| formula | symmetry | case | functional | remark | result |
|---|---|---|---|---|---|
| orthorhombic Fe2PtNi5 | Pmmm | -3% equibiaxial strain in (001) | PET-OMat-S (machine-learned potential) | - | energy relative to the unstrained cell 16.81 meV/atom; mean in-plane stress, positive in tension -7.632 GPa |
| HfZr3O8 | Amm2 | -1% biaxial strain in the (010) plane | r2SCAN | - | energy relative to the unstrained cell 2.403 meV/atom; mean in-plane stress, positive in tension -3.142 GPa |
| alpha-sodium metaaluminate | R-3m | +1% strain along [1-100], no Poisson relaxation | PET-OMat-S (machine-learned potential) | - | energy relative to the unstrained cell 0.878 meV/atom; uniaxial stress, positive in tension 2.915 GPa |
| trigonal In2CS | P3m1 | -1% equibiaxial strain in (0001) | r2SCAN+D3(BJ) | - | energy relative to the unstrained cell 2.593 meV/atom; mean in-plane stress, positive in tension -2.011 GPa |
| tetragonal CaTiB4C4 | P4/m | -2% equibiaxial strain in (001) | PET-OMat-S (machine-learned potential) | - | energy relative to the unstrained cell 18.11 meV/atom; mean in-plane stress, positive in tension -16.01 GPa |
| rhombohedral In3Al4P3As4 | R3m | under uniaxial strain of +1.6% in the [0001] direction | r2SCAN | - | energy relative to the unstrained cell 2.441 meV/atom; uniaxial stress, positive in tension 2.034 GPa |
| kesterite-type CZTSe | - | -0.75% equibiaxial strain in (001) | PBEsol | - | energy relative to the unstrained cell 0.567 meV/atom; mean in-plane stress, positive in tension -0.541 GPa |
| BaCaTi2O6 | P4mm | -1% uniaxial strain along [110] | rigid-ion Morse (force field) | doubtful: it relaxed to a cell whose proportions differ from the given one's by over 8% | energy relative to the unstrained cell 0.990 meV/atom; uniaxial stress, positive in tension -2.638 GPa |
| trigonal PtCu2 | P-3m1 | +0.5% equibiaxial strain in (0001) | PET-MAD-S 1.6 (machine-learned potential) | - | energy relative to the unstrained cell 0.660 meV/atom; mean in-plane stress, positive in tension 1.592 GPa |
| orthorhombic Pt10AuAlP2 | Pmmm | +1.5% equibiaxial strain in (001) | PBE | - | energy relative to the unstrained cell 3.806 meV/atom; mean in-plane stress, positive in tension 2.413 GPa |
| monoclinic ordered Mg0.5Zn0.5O | Cm | +3% shear deformation between [100] and [010] | PET-MAD-S 1.6 (machine-learned potential) | - | energy relative to the unstrained cell 1.591 meV/atom; shear stress 1.395 GPa |
| GeBiSbTe4 | - | sheet, +2% biaxial strain in its plane | WC | - | energy relative to the unstrained cell 5.594 meV/atom; mean in-plane stress, positive in tension 2.059 N/m |